Al2SbAs (P-3m1), 2 + 2 superlattice
functional: PET-OMAD-S (machine-learned potential)
modulus of rigidity (Hill average): 27.84 GPa
VRH Young's modulus: 73.89 GPa
isotropic Poisson ratio (VRH): 0.327
longitudinal wave velocity of the polycrystalline aggregate: 4.612 km/s
transverse acoustic velocity v$_{T}$ in polycrystalline form: 2.339 km/s
Θ$_{D}$ (elastic): 285.5 K

Ga1 Nb1 Ta1 (P6$_{3}$/mmc)
functional: SevenNet-0 (machine-learned potential)
modulus of rigidity (Hill average): 22.85 GPa
VRH Young's modulus: 65.56 GPa
elastic constant C$_{11}$: 204.7 GPa
elastic constant C$_{12}$: 175.2 GPa
elastic constant C$_{13}$: 119.0 GPa
elastic constant C$_{33}$: 265.8 GPa

Ag1 Co1 Cu4 (C2/m), 2 + 2 superlattice
functional: MACE-MPA-0 (machine-learned potential)
modulus of rigidity (Hill average): 39.50 GPa
VRH Young's modulus: 107.0 GPa
isotropic Poisson ratio (VRH): 0.354
longitudinal wave velocity of the polycrystalline aggregate: 4.410 km/s
transverse acoustic velocity v$_{T}$ in polycrystalline form: 2.096 km/s
Θ$_{D}$ (elastic): 298.9 K

Ag1 Au1 Li4 Sb2 (P$\bar{4}$m2), 1 + 1 superlattice
functional: PET-MAD-S 1.6 (machine-learned potential)
modulus of rigidity (Hill average): 21.94 GPa
VRH Young's modulus: 57.65 GPa
isotropic Poisson ratio (VRH): 0.314
longitudinal wave velocity of the polycrystalline aggregate: 3.474 km/s
transverse acoustic velocity v$_{T}$ in polycrystalline form: 1.810 km/s
Θ$_{D}$ (elastic): 230.7 K

C1 Hf1 S1 Zr1 (P$\bar{6}$m2)
functional: PET-OMAD-S (machine-learned potential)
modulus of rigidity (Hill average): 111.7 GPa
VRH Young's modulus: 273.5 GPa
elastic constant C$_{11}$: 283.6 GPa
elastic constant C$_{12}$: 93.25 GPa
elastic constant C$_{13}$: 105.4 GPa
elastic constant C$_{33}$: 315.6 GPa

Al1 Nb2 Ru4 Ti1 (P4/mmm), 1 + 1 superlattice
functional: PET-OMat-S (machine-learned potential)
modulus of rigidity (Hill average): 90.72 GPa
VRH Young's modulus: 239.0 GPa
elastic constant C$_{11}$: 335.3 GPa
elastic constant C$_{12}$: 148.1 GPa
elastic constant C$_{13}$: 168.7 GPa
elastic constant C$_{33}$: 319.9 GPa

La2Rh2Pd2BiSbAs2 (P4mm), 1 + 1 superlattice
functional: MACE-MPA-0 (machine-learned potential)
modulus of rigidity (Hill average): 30.11 GPa
VRH Young's modulus: 81.88 GPa
highest zone-center phonon frequency of the computed cell: 208.3 cm-1
isotropic Poisson ratio (VRH): 0.360
longitudinal wave velocity of the polycrystalline aggregate: 3.887 km/s
transverse acoustic velocity v$_{T}$ in polycrystalline form: 1.819 km/s

La2VWN4 (P4/mmm), 1 + 1 superlattice
functional: PET-OMat-S (machine-learned potential)
modulus of rigidity (Hill average): 119.9 GPa
VRH Young's modulus: 291.1 GPa
elastic constant C$_{11}$: 434.4 GPa
elastic constant C$_{12}$: 136.9 GPa
elastic constant C$_{13}$: 76.99 GPa
elastic constant C$_{33}$: 201.9 GPa

Ag1 B1 Pt1 (P$\bar{6}$m2), 2 + 2 superlattice
functional: PET-OMat-S (machine-learned potential)
modulus of rigidity (Hill average): 28.29 GPa
VRH Young's modulus: 79.97 GPa
highest zone-center phonon frequency of the computed cell: 455.3 cm-1
isotropic Poisson ratio (VRH): 0.413
longitudinal wave velocity of the polycrystalline aggregate: 3.878 km/s
transverse acoustic velocity v$_{T}$ in polycrystalline form: 1.490 km/s

Cs2 Ni1 Rh1 S4 (P2/m), 1 + 1 superlattice
functional: PET-OMat-S (machine-learned potential)
modulus of rigidity (Hill average): 22.72 GPa
VRH Young's modulus: 60.07 GPa
isotropic Poisson ratio (VRH): 0.322
longitudinal wave velocity of the polycrystalline aggregate: 4.110 km/s
transverse acoustic velocity v$_{T}$ in polycrystalline form: 2.106 km/s
Θ$_{D}$ (elastic): 248.7 K

Cl2 Cr1 F1 In1 (P4/mmm)
functional: CHGNet 0.3.0 (machine-learned potential)
modulus of rigidity (Hill average): 8.95 GPa
VRH Young's modulus: 24.61 GPa
elastic constant C$_{11}$: 34.71 GPa
elastic constant C$_{12}$: 24.37 GPa
elastic constant C$_{13}$: 23.01 GPa
elastic constant C$_{33}$: 118.5 GPa

ordered Hf$_{1.5}$Zr$_{1.5}$N (R$\bar{3}$), 2 + 2 superlattice
functional: SevenNet-l3i5 (machine-learned potential)
modulus of rigidity (Hill average): 48.56 GPa
VRH Young's modulus: 130.1 GPa
isotropic Poisson ratio (VRH): 0.340
longitudinal wave velocity of the polycrystalline aggregate: 4.549 km/s
transverse acoustic velocity v$_{T}$ in polycrystalline form: 2.242 km/s
Θ$_{D}$ (elastic): 286.0 K

As2 Ba1 Co1 Rh1 (I$\bar{4}$m2)
functional: PET-OMat-S (machine-learned potential)
modulus of rigidity (Hill average): 25.84 GPa
VRH Young's modulus: 68.05 GPa
elastic constant C$_{11}$: 110.2 GPa
elastic constant C$_{12}$: 18.60 GPa
elastic constant C$_{13}$: 54.57 GPa
elastic constant C$_{33}$: 82.30 GPa

Co2 Pd1 Zr2 (Immm)
functional: PET-OMat-S (machine-learned potential)
modulus of rigidity (Hill average): 33.67 GPa
VRH Young's modulus: 94.16 GPa
highest zone-center phonon frequency of the computed cell: 275.1 cm-1
isotropic Poisson ratio (VRH): 0.399
longitudinal wave velocity of the polycrystalline aggregate: 4.876 km/s
transverse acoustic velocity v$_{T}$ in polycrystalline form: 2.002 km/s

Co1 Nb3 (Pm$\bar{3}$n)
functional: SevenNet-0 (machine-learned potential)
modulus of rigidity (Hill average): 49.46 GPa
VRH Young's modulus: 137.2 GPa
elastic constant C$_{11}$: 287.4 GPa
elastic constant C$_{12}$: 159.6 GPa
elastic constant C$_{44}$: 41.64 GPa
highest zone-center phonon frequency of the computed cell: 225.1 cm-1

ordered Al$_{0.5}$Ga$_{0.5}$N (R3m), 1 + 1 superlattice
functional: r²SCAN
modulus of rigidity (Hill average): 121.7 GPa
VRH Young's modulus: 304.9 GPa
isotropic Poisson ratio (VRH): 0.252
Vickers hardness H$_{V}$ from an empirical formula: 18.38 GPa
longitudinal wave velocity of the polycrystalline aggregate: 8.805 km/s
transverse acoustic velocity v$_{T}$ in polycrystalline form: 5.067 km/s

Ge1 Mn1 Pd2 (Cmcm)
functional: MACE-MPA-0 (machine-learned potential)
modulus of rigidity (Hill average): 39.96 GPa
VRH Young's modulus: 108.2 GPa
isotropic Poisson ratio (VRH): 0.354
longitudinal wave velocity of the polycrystalline aggregate: 4.378 km/s
transverse acoustic velocity v$_{T}$ in polycrystalline form: 2.081 km/s
Θ$_{D}$ (elastic): 280.7 K

AgInS2 (R-3m)
functional: WC
modulus of rigidity (Hill average): 23.08 GPa
VRH Young's modulus: 63.30 GPa
elastic constant C$_{11}$: 132.8 GPa
elastic constant C$_{12}$: 59.98 GPa
elastic constant C$_{13}$: 62.55 GPa
elastic constant C$_{33}$: 105.0 GPa

ordered HfFeIrAl$_{0.5}$Ga$_{0.5}$ (P$\bar{4}$m2), 1 + 1 superlattice
functional: PET-OMat-S (machine-learned potential)
modulus of rigidity (Hill average): 93.59 GPa
VRH Young's modulus: 241.6 GPa
isotropic Poisson ratio (VRH): 0.291
longitudinal wave velocity of the polycrystalline aggregate: 4.872 km/s
transverse acoustic velocity v$_{T}$ in polycrystalline form: 2.647 km/s
Θ$_{D}$ (elastic): 358.4 K

Cu4 La1 Mg2 Sm1 (P$\bar{3}$m1), 2 + 2 superlattice
functional: SevenNet-0 (machine-learned potential)
modulus of rigidity (Hill average): 23.74 GPa
VRH Young's modulus: 63.32 GPa
isotropic Poisson ratio (VRH): 0.334
longitudinal wave velocity of the polycrystalline aggregate: 3.938 km/s
transverse acoustic velocity v$_{T}$ in polycrystalline form: 1.968 km/s
Θ$_{D}$ (elastic): 242.0 K

Co3 Fe3 Ni2 (P2/c), 2 + 2 superlattice
functional: PET-OMat-S (machine-learned potential)
modulus of rigidity (Hill average): 63.03 GPa
VRH Young's modulus: 168.1 GPa
isotropic Poisson ratio (VRH): 0.333
longitudinal wave velocity of the polycrystalline aggregate: 5.418 km/s
transverse acoustic velocity v$_{T}$ in polycrystalline form: 2.709 km/s
Θ$_{D}$ (elastic): 404.9 K

Ir2 Ta1 V1 (P4/mmm), 1 + 1 superlattice
functional: PET-OMat-S (machine-learned potential)
modulus of rigidity (Hill average): 120.3 GPa
VRH Young's modulus: 312.9 GPa
elastic constant C$_{11}$: 455.2 GPa
elastic constant C$_{12}$: 139.8 GPa
elastic constant C$_{13}$: 184.3 GPa
elastic constant C$_{33}$: 424.1 GPa

Al1 Mo6 Pt1 (P$\bar{4}$m2), 2 + 2 superlattice
functional: EAM (force field)
modulus of rigidity (Hill average): 103.4 GPa
VRH Young's modulus: 270.0 GPa
isotropic Poisson ratio (VRH): 0.306
longitudinal wave velocity of the polycrystalline aggregate: 6.017 km/s
transverse acoustic velocity v$_{T}$ in polycrystalline form: 3.184 km/s
Θ$_{D}$ (elastic): 418.4 K

B1 C1 Sc4 (Imma), 1 + 1 superlattice
functional: PET-MAD-S 1.6 (machine-learned potential)
modulus of rigidity (Hill average): 39.26 GPa
VRH Young's modulus: 95.10 GPa
highest zone-center phonon frequency of the computed cell: 513.1 cm-1
isotropic Poisson ratio (VRH): 0.211
longitudinal wave velocity of the polycrystalline aggregate: 6.021 km/s
transverse acoustic velocity v$_{T}$ in polycrystalline form: 3.644 km/s